First-principles data

| crystal | symmetry | system | theory | remark | result | experiment |
|---|---|---|---|---|---|---|
| MoS₄Se₄W₃ | P3m1, No. 156 | - | GFN1-xTB (tight binding) | doubtful | hole mass (harmonic mean over directions) 1.825 m_e | - |
| CsInCl4 | P42/nmc | at 8 GPa | GGA-PBE | doubtful | hole mass (harmonic mean over directions) 1.062 m_e | - |
| hawleyite (CdS) | - | biaxially strained by +1.5% in the (110) plane | GGA-PBE | - | hole mass (harmonic mean over directions) 0.301 m_e | unstrained CdS (P63mc): hole mass = 0.8 m_e (300 K) |
| I₃PbTl | Pm3̄m, No. 221 | - | GGA-PBEsol | - | hole mass (harmonic mean over directions) 0.122 m_e | - |
| HgS₄Se₄Zn₇ | Pm, No. 6 | biaxially strained by -1% in the (001) plane | GGA-PBE | - | hole mass (harmonic mean over directions) 0.316 m_e; energy relative to the unstrained cell 1.905 meV/atom; mean in-plane stress, positive in tension -1.230 GPa | - |
| O₃PbTi | P4mm, No. 99 | - | PBE+SOC | - | hole mass (harmonic mean over directions) 0.441 m_e | - |
| BaGe₃O₉Sn | P6̄c2, No. 188 | 16 GPa | WC | - | hole mass (harmonic mean over directions) 2.916 m_e | - |
| O₄Ru | P4̄3n, No. 218 | 1 GPa | r2SCAN+rVV10 | - | hole mass (harmonic mean over directions) 3.333 m_e | - |
| GaAlN2 | P3m1 | -1% uniaxial strain along [0001] | PBE+D3(BJ) | - | hole mass (harmonic mean over directions) 0.576 m_e | - |
| WMo3S8 | Imm2 | +2% biaxial strain in the (010) plane, other dimensions held | PBE+D3(BJ) | - | hole mass (harmonic mean over directions) 0.645 m_e; energy relative to the unstrained cell 11.56 meV/atom; mean in-plane stress, positive in tension 5.384 GPa | - |
| CuKS₃Zr | Cmcm, No. 63 | biaxially strained by +1% in the (100) plane | LDA | - | hole mass (harmonic mean over directions) 0.445 m_e; energy relative to the unstrained cell 1.584 meV/atom; mean in-plane stress, positive in tension 1.222 GPa | - |
| BiCaMg₂P | P3m1, No. 156 | biaxially strained by +2.4% in the (112̄0) plane | GGA-PBEsol | - | hole mass (harmonic mean over directions) 0.173 m_e; energy relative to the unstrained cell 7.325 meV/atom; mean in-plane stress, positive in tension 1.909 GPa | - |
| Sr2MgB2O6 | C2/m | -1.5% biaxial strain in the (010) plane | WC | doubtful | hole mass (harmonic mean over directions) 2.362 m_e | - |
| As₂GaLi₃Mo₂O₁₄ | P1̄, No. 2 | - | r²SCAN | doubtful | hole mass (harmonic mean over directions) 4.055 m_e | - |
| GeN₂OSi | Cm, No. 8 | +1.5% axial strain in the [010] direction | GGA-PBE | doubtful | hole mass (harmonic mean over directions) 2.676 m_e | - |
| SnSi4C5 | Cm | +1% uniaxial strain along [010] | GFN1-xTB (tight binding) | doubtful | hole mass (harmonic mean over directions) 0.809 m_e | - |
| CaCdHg6S8 | P-42m | - | GGA-PBE | doubtful: the gap is so narrow that the bands may be inverted | hole mass (harmonic mean over directions) 0.129 m_e | - |
| STeZn₂ | P3m1, No. 156 | biaxially strained by -0.75% in the (112̄0) plane | GGA-PBEsol | doubtful: the gap is so narrow that the bands may be inverted | hole mass (harmonic mean over directions) 0.225 m_e | - |
| MgO₄Zn₃ | P3m1, No. 156 | biaxially strained by +2.4% in the (0001) plane | r²SCAN | - | hole mass (harmonic mean over directions) 0.950 m_e | - |
| Cd₃S₂Se | P3m1, No. 156 | biaxially strained by -3% in the (101̄0) plane | GGA-PBEsol | - | hole mass (harmonic mean over directions) 0.278 m_e; energy relative to the unstrained cell 11.49 meV/atom; mean in-plane stress, positive in tension -2.266 GPa | - |
| Rb5Cl4I | P4/mmm | - | GGA-PBE | doubtful | hole mass (harmonic mean over directions) 1.018 m_e | - |
| AlInO₃ | R32, No. 155 | biaxially strained by -3.6% in the (101̄0) plane | LDA | doubtful | hole mass (harmonic mean over directions) 1.416 m_e | - |
| O₆PbSrTi₂ | Pmm2, No. 25 | - | LDA | doubtful | hole mass (harmonic mean over directions) 1.424 m_e | - |
| COPbZr | P3m1, No. 156 | - | rev-vdW-DF2 | - | hole mass (harmonic mean over directions) 2.058 m_e | - |
| In₈SSe₅Te₂ | - | 2D sheet, εyy = +3%, other strain components zero, y in-plane and ⊥ shortest lattice vector | PBE+D3(BJ) | - | hole mass (harmonic mean over directions) 3.970 m_e | - |
| Ge₂SeSn₂Te₃ | Cm, No. 8 | - | GGA-PBE | doubtful: the gap is so narrow that the bands may be inverted | hole mass (harmonic mean over directions) 0.313 m_e | - |
| SnSi7C8 | P3m1 | +1.2% biaxial strain in the (0001) plane | r²SCAN | - | hole mass (harmonic mean over directions) 0.617 m_e; energy relative to the unstrained cell 5.409 meV/atom; mean in-plane stress, positive in tension 6.398 GPa | - |
| Pb2TiHfO6 | Pmm2 | -3% biaxial strain in the (001) plane | GGA-PBE | doubtful | hole mass (harmonic mean over directions) 0.454 m_e | - |
| AlAsIn₂P₂ | P3m1, No. 156 | - | GGA-PBEsol | - | hole mass (harmonic mean over directions) 0.137 m_e; shear modulus (Hill average) 33.22 GPa; Young's modulus (Hill average) 85.70 GPa; elastic constant C11 118.8 GPa; elastic constant C12 45.55 GPa | - |
| Al₂InN₆Sc₃ | P3m1, No. 156 | in the InGa₃Al₂N₆ lattice | BLYP | - | hole mass (harmonic mean over directions) 0.890 m_e | - |
| pyrochlore Lu2Zr2O7 | Fd-3m | - | PW91 | - | hole mass (harmonic mean over directions) 1.227 m_e | - |
| O₂Ti | - | 2D sheet | GGA-PBE | - | hole mass (harmonic mean over directions) 2.137 m_e | - |